r²SCAN+D3(BJ) predicts that rhombohedral CH6F6N3As (R-3m) (4.5 GPa) (remark: without LO-TO splitting) has a highest-frequency Γ mode without LO–TO splitting of 3725 cm⁻¹.

DFT-HSE06 gives Ti3Cu2In3 (P-62m) (+1.6% biaxial strain in the (0001) plane) (remark: doubtful) a strain-induced change in total energy of 5.075 meV atom⁻¹ and an average in-plane normal stress (+ tensile, − compressive) of 2.906 GPa.